DFT results

HSE06 predicts that the Al–Pt complex (Al_Si–Pt_Si) in diamond cubic elemental silicon in Fd-3m (charge 0, spin 1/2, about C1 symmetry, nucleus: Si with 1 Pt at 2.34 Å and 3 Si at 2.34 to 2.39 Å, 4.02 Å from the atom with the most spin) has a Voronoi spin population of the atom of 0.085 electrons, a s contribution to the site's PAW-sphere spin magnetisation of 0.003 electrons, a p-projected spin magnetization within the atom's PAW sphere of 0.025 electrons and an integrated d spin density inside the atomic PAW sphere of 0.004 electrons.